Computed values

a-GaZnO (Ga:Zn = 2:1), Ga atom (bonded to 4 O; 2.92 Å from the defect) at interstitial H (charge -1; as a hydroxyl; nearest metals Zn at 2.2 Å, Zn at 2.5 Å, Ga at 2.5 Å, Ga at 2.7 Å and Ga at 2.7 Å) by HSE06 on r2SCAN geometries (remark: such values missed their lab check; a learned potential made the glass; the structure isn't a minimum in HSE06; metals trap two of the electrons; includes a lasting rearrangement of the glass) → C_Q (e²qQ/h) of ⁷¹Ga 5.0 MHz
amorphous In-Ga oxide (In:Ga = 1:5), Ga atom (bonded to 6 O; 3.93 Å from the defect) at an O vacancy (charge +2; the missing O was bonded to 3 Ga; nearest metals Ga at 1.6 Å, Ga at 2.0 Å, Ga at 2.1 Å, In at 2.9 Å and Ga at 3.6 Å) by LAK on r2SCAN geometries (remark: such values missed their lab check; a learned potential made the glass) → C_Q (e²qQ/h) of ⁷¹Ga -24.7 MHz